## AlMn$_6$ScGe$_5$ [P-6m2]
r²SCAN results
elastic tensor component C$_{11}$: 197 GPa
elastic tensor component C$_{12}$: 35.1 GPa
elastic tensor component C$_{13}$: 49.4 GPa
elastic tensor component C$_{33}$: 262 GPa
elastic tensor component C$_{44}$: 80.3 GPa

## NbSi [P2$_1$3]
r²SCAN results
elastic tensor component C$_{11}$: 327 GPa
elastic tensor component C$_{12}$: 110 GPa
elastic tensor component C$_{44}$: 70.7 GPa

## PdRhO4 [P21/c]
r²SCAN results
elastic tensor component C$_{44}$: 126 GPa
elastic tensor component C$_{55}$: 104 GPa
elastic tensor component C$_{66}$: 168 GPa
elastic tensor component C$_{15}$: 31.0 GPa
elastic tensor component C$_{25}$: -29.5 GPa
elastic tensor component C$_{35}$: 23.4 GPa

## MoSr$_3$N$_4$ [Pmn2$_1$]
r²SCAN results
elastic tensor component C$_{44}$: 39.3 GPa
elastic tensor component C$_{55}$: 41.7 GPa
elastic tensor component C$_{66}$: 1.9 GPa

## Hg$_2$Cs$_3$Cl$_2$F$_5$ [I4/mmm]
r2SCAN+rVV10 results
elastic tensor component C$_{11}$: 60.1 GPa
elastic tensor component C$_{12}$: 28.6 GPa
elastic tensor component C$_{13}$: 17.9 GPa
elastic tensor component C$_{33}$: 55.8 GPa
elastic tensor component C$_{44}$: 3.5 GPa
elastic tensor component C$_{66}$: 22.3 GPa

## La$_4$SbAs$_2$P [P2/m]
r2SCAN+rVV10 results
elastic tensor component C$_{44}$: 56.1 GPa
elastic tensor component C$_{55}$: 55.8 GPa
elastic tensor component C$_{66}$: 42.3 GPa
elastic tensor component C$_{15}$: -18.1 GPa
elastic tensor component C$_{25}$: 18.1 GPa
elastic tensor component C$_{35}$: 0.3 GPa

## Bi$_4$Zn$_2$Ba$_3$ [C2/m]
r2SCAN+rVV10 results
elastic tensor component C$_{44}$: 27.4 GPa
elastic tensor component C$_{55}$: 21.2 GPa
elastic tensor component C$_{66}$: 18.6 GPa
elastic tensor component C$_{15}$: 6.9 GPa
elastic tensor component C$_{25}$: 3.2 GPa
elastic tensor component C$_{35}$: 2.2 GPa

## Sc3Ru3Ge2As [P-62m]
r²SCAN results
elastic tensor component C$_{11}$: 292 GPa
elastic tensor component C$_{12}$: 104 GPa
elastic tensor component C$_{13}$: 110 GPa
elastic tensor component C$_{33}$: 236 GPa
elastic tensor component C$_{44}$: 108 GPa

## Zn$_2$AuHf [Cmcm]
r²SCAN results
elastic tensor component C$_{11}$: 208 GPa
elastic tensor component C$_{12}$: 115 GPa
elastic tensor component C$_{13}$: 123 GPa
elastic tensor component C$_{22}$: 231 GPa
elastic tensor component C$_{23}$: 91.8 GPa
elastic tensor component C$_{33}$: 160 GPa

## Sc$_6$CN$_2$S$_3$ [C2/m]
r²SCAN results
elastic tensor component C$_{44}$: 111 GPa
elastic tensor component C$_{55}$: 110 GPa
elastic tensor component C$_{66}$: 99.9 GPa
elastic tensor component C$_{15}$: -11.0 GPa
elastic tensor component C$_{25}$: 11.5 GPa
elastic tensor component C$_{35}$: 0.3 GPa

## Al$_2$ZnAg$_3$ [Pmmn]
r²SCAN results
elastic tensor component C$_{11}$: 136 GPa
elastic tensor component C$_{12}$: 87.6 GPa
elastic tensor component C$_{13}$: 79.4 GPa
elastic tensor component C$_{22}$: 152 GPa
elastic tensor component C$_{23}$: 70.3 GPa
elastic tensor component C$_{33}$: 173 GPa

## CoSi [Pnma]
r²SCAN results
elastic tensor component C$_{11}$: 405 GPa
elastic tensor component C$_{12}$: 121 GPa
elastic tensor component C$_{13}$: 136 GPa
elastic tensor component C$_{22}$: 248 GPa
elastic tensor component C$_{23}$: 126 GPa
elastic tensor component C$_{33}$: 372 GPa

## Mn$_6$(PO$_4$)$_4$·H$_2$O [Cc]
r2SCAN+U results
elastic tensor component C$_{44}$: 33.9 GPa
elastic tensor component C$_{55}$: 35.3 GPa
elastic tensor component C$_{66}$: 28.0 GPa
elastic tensor component C$_{15}$: -8.7 GPa
elastic tensor component C$_{25}$: 1.7 GPa
elastic tensor component C$_{35}$: 0.6 GPa

## Ru$_2$YSrSi$_2$ [P4mm]
r²SCAN results
elastic tensor component C$_{11}$: 195 GPa
elastic tensor component C$_{12}$: 61.6 GPa
elastic tensor component C$_{13}$: 35.2 GPa
elastic tensor component C$_{33}$: 34.8 GPa
elastic tensor component C$_{44}$: 34.6 GPa
elastic tensor component C$_{66}$: 91.0 GPa

## Al$_2$Cu$_2$PtNiTi$_2$ [P-4m2]
r²SCAN results
elastic tensor component C$_{11}$: 279 GPa
elastic tensor component C$_{12}$: 76.4 GPa
elastic tensor component C$_{13}$: 157 GPa
elastic tensor component C$_{33}$: 207 GPa
elastic tensor component C$_{44}$: 106 GPa
elastic tensor component C$_{66}$: 26.3 GPa

## Mg$_2$GaO$_5$B [Pbam]
r²SCAN results
elastic tensor component C$_{44}$: 50.9 GPa
elastic tensor component C$_{55}$: 54.2 GPa
elastic tensor component C$_{66}$: 139 GPa

## MgIr4Sn6 [I-42m]
r²SCAN results
elastic tensor component C$_{11}$: 230 GPa
elastic tensor component C$_{12}$: 79.6 GPa
elastic tensor component C$_{13}$: 85.2 GPa
elastic tensor component C$_{33}$: 245 GPa
elastic tensor component C$_{44}$: 67.3 GPa
elastic tensor component C$_{66}$: 40.1 GPa

## NbDyO$_4$ [I4$_1$/a]
r²SCAN results
remark: elastically unstable
elastic tensor component C$_{11}$: 272 GPa
elastic tensor component C$_{12}$: 132 GPa
elastic tensor component C$_{13}$: 75.3 GPa
elastic tensor component C$_{33}$: 227 GPa
elastic tensor component C$_{44}$: 40.7 GPa
elastic tensor component C$_{66}$: 5.7 GPa

## CuZnGa2 [P21/m]
r²SCAN results
elastic tensor component C$_{46}$: 3.8 GPa

## baddeleyite-type TiO$_2$
r²SCAN results
elastic tensor component C$_{44}$: 63.6 GPa
elastic tensor component C$_{55}$: 100 GPa
elastic tensor component C$_{66}$: 125 GPa
elastic tensor component C$_{15}$: 59.5 GPa
elastic tensor component C$_{25}$: 10.9 GPa
elastic tensor component C$_{35}$: -12.1 GPa

## ordered Mg$_{0.5}$Hg$_{0.5}$S [Pmc2$_1$]
r²SCAN results
elastic tensor component C$_{44}$: 15.4 GPa
elastic tensor component C$_{55}$: 14.6 GPa
elastic tensor component C$_{66}$: 16.4 GPa

## Ca2Pt2Cu [Immm]
r²SCAN results
elastic tensor component C$_{11}$: 156 GPa
elastic tensor component C$_{12}$: 92.0 GPa
elastic tensor component C$_{13}$: 46.0 GPa
elastic tensor component C$_{22}$: 182 GPa
elastic tensor component C$_{23}$: 52.0 GPa
elastic tensor component C$_{33}$: 133 GPa

## LiUO$_2$(AsO$_4$)·4H$_2$O [P4/n]
r2SCAN+rVV10 results
elastic tensor component C$_{16}$: -5.3 GPa

## Ta$_3$LaO$_9$ [P2$_1$/m]
r²SCAN results
elastic tensor component C$_{44}$: 64.4 GPa
elastic tensor component C$_{55}$: 107 GPa
elastic tensor component C$_{66}$: 84.7 GPa
elastic tensor component C$_{15}$: -0.4 GPa
elastic tensor component C$_{25}$: 12.1 GPa
elastic tensor component C$_{35}$: -3.2 GPa

## Fe$_8$TiY$_3$ [R3m]
r²SCAN results
elastic tensor component C$_{11}$: 191 GPa
elastic tensor component C$_{12}$: 73.1 GPa
elastic tensor component C$_{13}$: 69.4 GPa
elastic tensor component C$_{33}$: 199 GPa
elastic tensor component C$_{44}$: 52.5 GPa
elastic tensor component C$_{14}$: -7.2 GPa

## CoFeBaP$_2$ [I-4m2]
r²SCAN results
elastic tensor component C$_{11}$: 146 GPa
elastic tensor component C$_{12}$: 7.5 GPa
elastic tensor component C$_{13}$: 46.4 GPa
elastic tensor component C$_{33}$: 118 GPa
elastic tensor component C$_{44}$: 49.5 GPa
elastic tensor component C$_{66}$: 62.3 GPa

## Al$_5$AuV$_6$ [Immm]
r²SCAN results
elastic tensor component C$_{44}$: 149 GPa
elastic tensor component C$_{55}$: 114 GPa
elastic tensor component C$_{66}$: 87.2 GPa

## AgZr$_2$N [Cmcm]
r²SCAN results
elastic tensor component C$_{11}$: 277 GPa
elastic tensor component C$_{12}$: 62.4 GPa
elastic tensor component C$_{13}$: 102 GPa
elastic tensor component C$_{22}$: 219 GPa
elastic tensor component C$_{23}$: 106 GPa
elastic tensor component C$_{33}$: 291 GPa

## Ga$_{10}$PtSr$_3$O$_{20}$ [C2/m]
r²SCAN results
elastic tensor component C$_{46}$: 1.2 GPa

## LaNiAs2 [Cmcm]
r²SCAN results
elastic tensor component C$_{11}$: 154 GPa
elastic tensor component C$_{12}$: 80.2 GPa
elastic tensor component C$_{13}$: 71.9 GPa
elastic tensor component C$_{22}$: 185 GPa
elastic tensor component C$_{23}$: 60.8 GPa
elastic tensor component C$_{33}$: 133 GPa

## palmierite-type Nb$_2$Ba$_3$O$_8$
r²SCAN results
elastic tensor component C$_{11}$: 97.7 GPa
elastic tensor component C$_{12}$: 43.3 GPa
elastic tensor component C$_{13}$: 60.8 GPa
elastic tensor component C$_{33}$: 180 GPa
elastic tensor component C$_{44}$: 23.3 GPa
elastic tensor component C$_{14}$: -4.7 GPa

## TbNiC2 [Amm2]
r²SCAN results
elastic tensor component C$_{44}$: 140 GPa
elastic tensor component C$_{55}$: 97.1 GPa
elastic tensor component C$_{66}$: 87.6 GPa